Computed values

Task: estimate the HISS result for chalcopyrite CuGaSe₂.
Answer: calculated E_g (HISS) 1.88 eV and offset of the lowest direct gap above the band gap calculated with HISS 0.00 eV
Measurements on it find a band gap of 1.68 eV (chalcopyrite, 300 K).

Q: What does HISS give for NaBrO3 (P213)?
A: The calculated E_g (HISS) is 7.17 eV and the offset of the lowest direct gap above the band gap calculated with HISS is 0.00 eV.
In the lab, it shows an optical gap of 4.85 eV (single crystal, fundamental absorption, indirect transitions, optical absorption).